First-principles data

orthorhombic Zr4TaAl (Amm2)
functional: DFT-PBEsol
remark: doubtful: the cell and its end members may not have kept one structure
mixing enthalpy with respect to Cmmm Ta5Al and Cmmm Zr5Al: 51.74 meV per atom

orthorhombic Zr2Ta3Al (Cmmm)
functional: r2SCAN+rVV10
remark: doubtful: the cell and its end members may not have kept one structure
mixing enthalpy with respect to Cmmm Ta5Al and Cmmm Zr5Al: 125.0 meV per atom